Relaxed structures from a DFT study of the aqueous cleavage of the Si-Si bond of SiH(SiH3)2-SiH3 (a cluster model of silicon) by OH⁻; no further explicit waters

They can include metastable forms and fragments. Learned potentials proposed many of the starting structures.

The reactants' complex (11 H, 1 O and 4 Si atoms, charge -1, singlet), relaxed in B3LYP-D4 in a continuum of water:
16
pbc="F F F"
Si 2.368 -0.679 -1.051
Si 0.166 0.122 -0.938
Si -1.225 -1.578 -0.118
Si 0.117 2.037 0.415
O -2.586 0.451 2.892
H 2.453 -1.886 -1.915
H 2.837 -1.044 0.312
H 3.284 0.357 -1.599
H -0.282 0.492 -2.312
H -0.741 -2.037 1.209
H -2.63 -1.111 0.017
H -1.206 -2.737 -1.051
H 1.024 3.073 -0.15
H -1.252 2.609 0.494
H 0.584 1.707 1.786
H -2.912 0.223 2.009

The products' complex (11 H, 1 O and 4 Si atoms, charge -1, singlet), relaxed in B3LYP-D4 in a continuum of water:
16
pbc="F F F"
Si 1.318 -1.132 -1.879
Si -0.947 -0.833 -1.25
Si -0.962 -1.338 1.069
Si 0.219 2.555 1.352
O -1.579 0.575 -1.656
H 1.538 -1.013 -3.352
H 1.831 -2.479 -1.484
H 2.225 -0.132 -1.242
H -1.638 -2.033 -1.854
H 0.025 -0.54 1.855
H -2.289 -1.101 1.713
H -0.621 -2.773 1.311
H 0.272 4.008 1.046
H 0.809 2.318 2.693
H 0.991 1.81 0.331
H -1.193 2.107 1.347

An intermediate (11 H, 1 O and 4 Si atoms, charge -1, singlet), relaxed in B3LYP-D4 in a continuum of water:
16
pbc="F F F"
Si 0.746 0.029 -1.929
Si -0.699 0.776 -0.258
Si 0.384 0.944 1.8
Si -0.47 -1.98 0.441
O -1.105 2.418 -0.704
H 2.005 -0.502 -1.336
H 1.17 1.093 -2.901
H 0.154 -1.051 -2.771
H -2.109 0.303 -0.28
H 1.709 0.265 1.75
H -0.391 0.335 2.919
H 0.664 2.352 2.24
H -1.35 -2.32 1.632
H 0.756 -2.813 0.777
H -1.112 -2.873 -0.608
H -0.351 3.023 -0.772

An intermediate (11 H, 1 O and 4 Si atoms, charge -1, singlet), relaxed in B3LYP-D4 in a continuum of water:
16
pbc="F F F"
Si 1 -0.66 -1.576
Si 1.373 0.475 0.454
Si 0.316 2.575 0.329
Si -1.875 -1.834 0.753
O 0.863 -0.397 1.775
H 1.372 -2.098 -1.489
H -0.417 -0.566 -2.014
H 1.837 -0.036 -2.642
H 2.837 0.688 0.621
H 0.844 3.36 -0.821
H 0.52 3.377 1.568
H -1.15 2.405 0.133
H -2.901 -2.537 1.64
H -1.75 -2.925 -0.305
H -2.852 -0.94 -0.005
H -0.014 -0.887 1.58
